First-principles data

Within hybrid DFT (HSE06), Rb2K3AtO6 [#12] is found to have a calculated Eg^dir of 2.67 eV, a calculated fundamental gap including spin–orbit effects of 2.68 eV and a calculated direct gap Eg,dir with spin-orbit coupling included of 2.71 eV.